When triclinic Co$_{3}$Zn$_{2}$O$_{8}$ (No. 2) is calculated with r2SCAN+U, the average volume per atom is 9.8 Å³ per atom.
When CsCOF3 (P21/c) is calculated with r²SCAN, the average Bader charge of Cs is 0.94 e, the average Bader charge of C is 2.44 e, the average Bader charge of O is -1.35 e and the average Bader charge of F is -0.68 e.
When hexagonal CuRbTe (No. 187) is calculated with r2SCAN+rVV10, the average volume of rubidium atoms by Bader partitioning is 28.5 Å³, the average volume of copper atoms by Bader partitioning is 21.1 Å³ and the average volume of tellurium atoms by Bader partitioning is 41.1 Å³.
When monoclinic Zn$_{3}$Ni$_{2}$Y$_{4}$ (No. 10) is calculated with r²SCAN, the intensity reflection coefficient at 450 nm is 51 %, the intensity reflection coefficient at 550 nm is 53 %, the intensity reflection coefficient at 633 nm is 54 % and the intensity reflection coefficient at 650 nm is 55 %.